silicon (Si) in Fd-3m, ordered alloy with beryllium at a site fraction x = 1/16 on the silicon sublattice, neutral Si15Be cell of symmetry F-43m, in shear on (111) along [11-2], other stresses relaxed | DFT (PBEsol) (remark: not checked against measurements; earlier instabilities weren't tested) | τ_ideal (true shear stress, first peak) 6.11 GPa | engineering shear strain γ at the ideal shear strength 31.5 % | Δτ_ideal/τ_ideal(pure host) -8.8 %